SevenNet-0 (machine-learned potential) predicts that Y3Pd2Cd (P4/mmm, #123) has a lowest optical phonon frequency at Γ (imaginary shown as negative) of 43.99 1/cm.
GGA-PBEsol gives CuPS2 (R3m, #160) an average volume per atom of 18.1 Å³/atom.
r²SCAN+SOC gives ordered Sn0.5Si0.5P (I-42d, #122) an average volume per atom of 21.7 Å³/atom.
TM gives NbSn2Se2S4 (C2/m) (-1.5% biaxial strain in the (001) plane) a D(E) averaged from about 0.2 eV below to about 0.2 eV above E_F of 0.245 states/eV per atom.
LDA predicts that Pd8SbP2 (C2/m) (-1.5% biaxial strain in the (100) plane) has a D(E) averaged from about 0.4 eV below to about 0.4 eV above E_F of 0.380 states/eV per atom.
r²SCAN predicts that CaMnF6 (Fm-3m, #225) has a total magnetic moment per atom of 0.38 μB per atom.
HSE12 gives Ba2LaNbO6 (C2/m, #12) a computed E_g of 5.08 eV.
GGA-PBEsol gives Pb2OSe (P4/nmm, #129) (remark: without LO-TO splitting) a highest optical phonon frequency at Γ of 412 1/cm.